* alpha-MnTe (P6_3/mmc): PBE lattice constant a 4.093 Å, lattice constant c 6.414 Å, density 6.516 g/cm³, mean distance to the nearest neighbour 2.856 Å; vs experiment: a = 4.12, c = 6.7 Å (NiAs type, composition may deviate from nominal), density = 6 g/cm³ (hexagonal, 298 K)
* ZrTi3O8 (P2/m), -3% biaxial strain in the (010) plane: HSE06 calculated smallest direct gap 3.727 eV
* K2PtH4 (I4/mmm): PET-OMat-S (machine-learned potential) volume 18.7 Å³/atom
* MgGa2As2 (R-3m): PBE energy of formation -0.33 eV/atom
* HfZrSSe3 (P3m1), +1.5% biaxial strain in the (0001) plane: PBE+D3(BJ) calculated band gap 0.38 eV
* NaZnCO3F (P-6m2), at 2 GPa: GW (G0W0 from PBE) calculated smallest direct gap 4.705 eV
* alpha-MoB2: WC density of states within about 0.2 eV of the Fermi level 0.492 states/eV per atom, mean Fermi velocity 6.453 10⁵ m/s
* RbOH (Cmcm): PET-MAD-S 1.6+D3(BJ) (machine-learned potential) volume 16.2 Å³/atom
* Ta4BC (I422), under +6.75% shear between [001] and [100]: PBE density of states within about 0.2 eV of the Fermi level 0.511 states/eV per atom, energy relative to the unstrained cell 28.33 meV/atom, shear stress 10.10 GPa
* CuPdNiZn (F-43m): PBE density 9.419 g/cm³, mean distance to the nearest neighbour 2.563 Å, lattice constant a 5.919 Å, mean distance from the Zn site to its 8 nearest neighbours 2.563 Å
* SrTiO3 (P6_3/mmc), under uniaxial strain of +2% in the [1-100] direction: r2SCAN mean transverse strain -0.570 %
* Hf5CN4 (R-3m), -3.6% biaxial strain parallel to (0001): PBEsol density of states within about 0.2 eV of the Fermi level 0.264 states/eV per atom, energy relative to the unstrained cell 50.43 meV/atom, mean in-plane stress, positive in tension -19.96 GPa
* IrCo5 (Amm2), P = 3 GPa: PBEsol net moment 1.34 μB/atom
* VW2N3 (R32): PBE density of states within about 0.2 eV of the Fermi level 0.556 states/eV per atom, Drude plasma energy (mean over directions) 6.102 eV, Drude plasma energy (in the basal plane) 5.886 eV, Drude plasma energy (along c) 6.513 eV, resistivity times mean free path, ρλ (mean over directions) 6.867 10⁻¹⁶ Ω m², resistivity times mean free path, ρλ (in the basal plane) 7.320 10⁻¹⁶ Ω m²
* monoclinic ZrO2 (P21/c), at 4 GPa: PBEsol longest distance from O to its first shell of neighbours 2.212 Å, change in volume -2.600 %
* ReW2O9 (P-3m1), -1% uniaxial strain along [11-20]: SCAN density of states within about 0.4 eV of the Fermi level 0.140 states/eV per atom, energy relative to the unstrained cell 1.113 meV/atom, uniaxial stress, positive in tension -2.470 GPa
* TiCoNiSi3 (R3m), -2% biaxial strain parallel to (0001): revPBE density of states within about 0.2 eV of the Fermi level 0.420 states/eV per atom
* Al4Te2SeS (Cm): HSE06@PBE calculated band gap 1.39 eV
* SnGeO4 (Pmn2_1), -1.6% biaxial strain parallel to (001): PBEsol calculated smallest direct gap 0.621 eV
* SnZnO2 (P4mm): LDA (VWN) (remark: doubtful) mean electron mass 0.33 m_e
* ZnCdIn4Se8 (C2), -0.5% uniaxial strain along [001]: PBEsol mean electron mass 0.10 m_e
* Na2Li2AsBr (R3m): PET-MAD-S 1.6 (machine-learned potential) volume 25.4 Å³/atom
* SrNbO2Se (P4/mmm): MACE-MPA-0 (machine-learned potential) elastic constant C44 14.84 GPa, Poisson's ratio (Hill average) 0.319
* LiCaPb (P-6m2): AM05 density of states within about 0.2 eV of the Fermi level 0.400 states/eV per atom